Simulation summary

Within DFT-r2SCAN, an O atom (bonded to 2 In and 2 Zn; 3.41 Å from the defect) at an O vacancy holding one H (charge -1; as H on metal; the missing O was bonded to 1 In and 3 Zn; nearest metals Zn at 1.3 Å, In at 2.0 Å, Zn at 2.1 Å, Zn at 2.3 Å and Zn at 3.1 Å) in In-Zn-O in the amorphous phase (In:Zn at. ratio 1:3) (remark: such values missed their lab check; a learned potential made the glass; it may ionize in a larger cell; metals trap two of the electrons, and in HSE06 such forms are almost never as stable as charge +1) is found to have a NQCC C_Q for ¹⁷O of -1.72 MHz and an electric field gradient asymmetry parameter of 0.77.
an O vacancy near the interface of HfO2 on Ge(001) (0.2 Å into the amorphous HfO2 from interface 2, the lower (001) face of Ge against HfO2, at a site bonded to 2 Ge + 1 Hf, Fermi level at the VBM of Ge, against O2 molecules) was studied in DFT-r2SCAN (remark: one site in one model; includes a wider rearrangement of the stack; the carrier is trapped on other atoms nearby; not checked against measurements), where its defect formation energy E_f for q = +1 equals 3.60 eV.